| compound | symmetry | case | lab value | method | theoretical band gap [eV] |
|---|---|---|---|---|---|
| InGa3O6 | Cm | - | (In0.25Ga0.75)2O3 (alloy): band gap 4.55 eV (PLD film) | DFT-LDA | 1.79 |
| MgZnSn2O6 | R3 | - | - | BLYP | 1.41 |
| Mg3ZnO4 | Cmmm | - | - | DFT (r2SCAN) | 4.16 |
| HfPtS4 | P2/m | ε_biax = +1.6% in the (001) plane | - | GW (G₀W₀@LDA) | 1.36 |